amorphous SiO2 with a surface F coverage of 4.1 nm⁻², etch step (*O)2SiF2 + NF3(g) → (*O)SiF3 + *ONF2 (NF3 breaking the Si-O back bond), 1.45 nm² slab cell, reaction at the Si with starting bonds of 1.56 and 1.58 Å to F and 1.60 and 1.61 Å to O, of which the 1.61 Å one is cleaved | r²SCAN+rVV10 (remark: one patch of a glass that a learned potential made; one site of one small amorphous model; the surface is metastable, as it has a lower form; charges from the smooth valence density) | Bader charge of the reacting O atom at the transition state: -1.41 e | Bader charge of the reacting Si atom at the transition state: 3.30 e | Bader charge of the reacting N atom at the transition state: 0.91 e | Bader charge of the reacting F atom at the transition state: -0.79 e